Calculated properties

1. InGaZnO4 in the amorphous state, In atom (bonded to 6 O; 3.12 Å from the defect) at interstitial H (charge -1; as a hydroxyl; nearest metals Zn at 2.2 Å, Zn at 2.4 Å, In at 2.8 Å, Ga at 2.9 Å and Zn at 3.1 Å): LAK on r2SCAN geometries (remark: such values missed their lab check, which had only other elements; a learned potential made the glass; metals trap two of the electrons, and in HSE06 such forms are almost never as stable as charge +1; includes a lasting rearrangement of the glass) indium-115 quadrupolar coupling C_Q 211 MHz